* 1H-TaS<sub>2</sub> monolayer, free-standing, with one top-side S point vacancy and one Ag atom, where it lands from below: rev-vdW-DF2 (remark: the same calculation in r2SCAN+rVV10 missed its lab check) signed height from the midplane of the layer, positive above -3.08 Å
* CH<sub>3</sub>O* → HCHO* + H* on the Ni/Si-terminated NiSi(010) surface (lattice parameters b < a < c): harmonic transition-state theory on optB88-vdW//rev-vdW-DF2 (remark: the same calculation in rev-vdW-DF2 missed its lab check on barriers) log10(k<sub>f</sub>/s⁻¹) at 200 °C -0.2, log10(k<sub>f</sub>/s⁻¹) at 300 °C 1.8, log10(k<sub>f</sub>/s⁻¹) at 400 °C 3.2, 300 °C reverse rate constant per site at unit coverages, log10(k/s⁻¹) -0.2
* hydroxylated α-Al2O3(0001), with 15.3 bridging OH per nm², P atom (in Cl2P; bonded to 2 Cl, and to O of the surface) of reacted PCl3 (split into Cl2P (on O) and HCl (with H from the slab, with no bond to the surface)), coverage 0.73 per nm²: r2SCAN ΔSCF on r2SCAN+rVV10 geometries (remark: its lab check passed, but had no case like this; other products may be lower) P 2p3/2 XPS binding energy referred to the vacuum level of the surface before adsorption and calibrated to a single measured peak 137.17 eV
* gaseous GeCl2(StBu), name: (tert-butanethiolato)dichlorogermanium: ωB97M-V//ωB97X-D3(BJ) (remark: not checked against measurements) AEA 3.33 eV
* the aqueous cleavage of the Ge-H bond of Ge(OH)3-H by F⁻, 3 further explicit waters, etchant at 1 mol/L, associative path: ωB97M-V/C-PCM//B3LYP-D4 (remark: this method missed its lab check) Gibbs energy change ΔG for forming the prereaction complex from the separated reactants at 25 °C 8.4 kJ mol⁻¹, Gibbs energy of activation Δ‡G for TS1 measured from the isolated reactants (formation of the Ge-F bond, 25 °C) 21.6 kJ mol⁻¹, Gibbs free energy of the first intermediate (adduct) relative to the separated reactants at 25 °C 11.2 kJ mol⁻¹, Gibbs energy at 25 °C of the second transition state, where the germanium–hydrogen bond breaks, referenced to infinitely separated reactants 130.8 kJ mol⁻¹, relative Gibbs energy ΔG of INT2 (bond cleaved, incoming group bound to the central atom, 25 °C, separated reactants as zero) 121.5 kJ mol⁻¹, ΔG(TS3, 2 H transfers) vs. separated reactants at 25 °C 126.8 kJ mol⁻¹
* bare tungsten(110), reaction SiPh(OMe)3 → C9H13O3Si* + H* (by C-H scission; SiPh(OMe)3 = trimethoxy(phenyl)silane), 1.13 nm² cell, gas at 10 Pa: transition-state theory on r2SCAN+rVV10 (remark: this method missed its lab check on sticking probabilities; crowded by its periodic images; with estimated vibrations) E<sub>a</sub>(from adsorbed state, 250 °C) in the Arrhenius rate law 0.85 eV, log10 of the pre-exponential factor for the reaction from the adsorbed state in s⁻¹ at 250 °C 13.3, common logarithm of the forward reaction rate coefficient (per second, from the adsorbed state) at 250 °C 5.2, log10 of the rate constant of the reverse reaction in s⁻¹ at 250 °C 3.5, lg of the reactive collision probability at the surface at 250 °C 0.0
* beta-Si3N4 (P63/m), Mg on Si's site next to a vacancy of N, charge -2, spin 1/2, on the N site with 3 Si at a mean 1.73 Å, about Cs symmetry, nucleus: N with 3 Si at 1.72 to 1.78 Å, 1.78 Å from the atom with the most spin: r2SCAN on HSE06 geometries (remark: in a test radical the isotropic part was over 25% off the all-electron value) ¹⁴N isotropic hyperfine coupling constant 7.25 MHz, ¹⁴N anisotropic hyperfine constant b (A∥ = a + 2b) 0.55 MHz
* otherwise H-terminated Si(111), reaction Si2H6(g) → SiH3* + SiH3* (dissociative adsorption) at two neighbouring top atoms (bare Si and bare Si), 1.15 nm² cell: r2SCAN+rVV10 d_Si–Si in the final state (FS), shorter of two bonds formed 2.34 Å, maximum length of the two newly formed Si-Si bonds in the product state 2.35 Å
* clean (100)-oriented TiN surface, reaction MoO2Cl2 → MoO2Cl* + Cl* at a full inhibitor layer of hexanethiol (bound by HexSH → C6H13S* + ½ H2; 5.6 per nm²), 1.78 nm² cell: rev-vdW-DF2//r2SCAN+rVV10 (remark: not checked against measurements; other bonds change too; the inhibitors move aside, over an unknown barrier) reaction energy from the separated reactants to the adsorbed products -0.98 eV
* *CH<sub>3</sub>CHNH → *CH<sub>3</sub>CNH + *H over Rh(111): harmonic transition-state theory on optB88-vdW//rev-vdW-DF2 (remark: the same calculation in rev-vdW-DF2 missed its lab check on barriers) log10(k<sub>f</sub>/s⁻¹) at 200 °C 9.3, log10(k<sub>f</sub>/s⁻¹) at 300 °C 10.0, log10(k<sub>f</sub>/s⁻¹) at 400 °C 10.5, 300 °C reverse rate constant per site at unit coverages, log10(k/s⁻¹) 6.1, common logarithm of the reaction probability per molecule striking the surface from the gas at 300 °C 0.0
* amorphous InGaZnO4 of low density (5.53 g/cm³), O atom (bonded to 2 Ga and 1 Zn at 1.82 to 2.03 Å) (the higher in coupling of 2 such), defect-free, quenched sample 8: LAK on r2SCAN geometries (remark: such values missed their lab check; a learned potential made the glass) nuclear quadrupole coupling constant C_Q of ¹⁷O 4.84 MHz
* otherwise H-covered Si(111), reaction Cl* + H* → HCl(g) (recombinative desorption) at two neighbouring top atoms (Si-Cl and Ge-H), 1.15 nm² cell: HSE06-D3(BJ)//r2SCAN+rVV10 (remark: not checked against measurements; a state with two lone dangling bonds may have a lower, spin-polarized form) reaction energy ΔE<sub>r</sub> to the isolated products 2.92 eV, surface reaction energy excluding product desorption 2.65 eV, energy cost of desorbing the gaseous product from the surface 0.28 eV
* product complex of the vapor-phase ligand redistribution WOF<sub>4</sub> + AlH<sub>3</sub> → WH(O)F<sub>3</sub> + AlH<sub>2</sub>F, singlet: PW6B95-D3(BJ)//ωB97X-D3(BJ) (ωB97X-V for some structures) (remark: not checked against measurements) H − H(separated reactants) at 298 K -165.7 kJ mol⁻¹
* low quartz (silica), P-N pair (PSi–NO), charge +1, spin 1/2, about C1 symmetry, nucleus: O with 1 P at 1.53 Å and 1 Si at 1.68 Å, 2.67 Å from the atom with the most spin: PBEsol on HSE06 geometries isotropic hyperfine parameter a for ¹⁷O 1.85 MHz, anisotropic ¹⁷O hyperfine coupling constant b (A∥ = a + 2b) -1.58 MHz, oxygen-17 quadrupole coupling constant (QCC) -7.04 MHz, spin density integrated over the atom's Voronoi cell 0.006 electrons
* hydroxylated monoclinic ZrO<sub>2</sub> (-111) surface with a bridging OH density of 4.5 nm⁻², reaction Ru(tmm)(CO)3 → Ru(tmm)(CO)2* + CO (Ru(tmm)(CO)3 = tricarbonyl(trimethylenemethane)ruthenium) at a full inhibitor layer of (dimethylamino)trimethylsilane (bound by SiMe3(NMe2) + H* → SiC3H9* + C2H7N; 3.0 per nm²), less one molecule per cell,, 1.33 nm² cell: HSE06-D3(BJ)//r2SCAN+rVV10 (remark: not checked against measurements; an unconfirmed saddle) transition-state level, with the zero of energy at the separated reactants 0.99 eV, ΔE‡ (from the adsorbed state) 1.86 eV, ΔE<sub>TS</sub>, inhibited minus uninhibited surface, each at its best site 0.28 eV
* amorphous Ta<sub>2</sub>O<sub>5</sub> with 4.7 OH per 100 Å² of surface, reaction O-H* + Ru(EtCp)2 → O-Ru(EtCp)* + EtCpH (Ru(EtCp)2 = bis(ethylcyclopentadienyl)ruthenium) at a full inhibitor layer of (dimethylamino)trimethylsilane (bound by SiMe3(NMe2) + H* → SiC3H9* + C2H7N; 3.9 per nm²), less one molecule per cell,, 1.27 nm² cell, gas at 10 Pa: transition-state theory on optB88-vdW//r2SCAN+rVV10 (remark: not checked against measurements; one patch of a glass that a learned potential made; the slab has a lower form; with estimated vibrations) log10 of the rate constant of the reverse reaction in s⁻¹ at 250 °C 6.7, Arrhenius activation energy of the gaseous product's desorption step, 250 °C 0.81 eV, 250 °C desorption rate constant of the gaseous product, as log10(k/s⁻¹) 11.8, lg of the reactive collision probability at the surface at 250 °C -21.3